Computed values

Formula & Symmetry & Theory & Remark & Result \\
\hline
Ho3GaO6 & Cmc21 & r²SCANh & 4f moments left out & net magnetization 0.00 μB per atom \\
RbNaZn3O4 & Cm & DFT (r2SCAN) & - & shear modulus G 38 GPa; elastic modulus 100 GPa \\
Cu₂SrO₃ & Cmmm & r²SCAN+U with the gap of HSE06, with independent particles & - & extinction coefficient k of the film at 193 nm 0.61; n_film(193 nm) 1.77 \\
ordered Y₂Se₀.₅S₂.₅ & C2/m & DFT (r2SCAN) & - & formation energy per atom -2.29 eV atom⁻¹ \\